Task: estimate the r²SCAN+D3(BJ) result for As2S6Ti (R3, #146) (+1.5% biaxial strain in the (0001) plane).
Answer: volume 24.2 Å3/atom

Task: estimate the DFT (LDA) result for In2N (R-3m).
Answer: volume 16.7 Å3/atom